We ran GGA-PBEsol on GaAlInN3 [Cm] (remark: doubtful: it includes the strain energy of another functional's geometry) and found that its energy of mixing from InGa2N3 and InAl2N3 in the Cm structure is -2.300 meV/atom.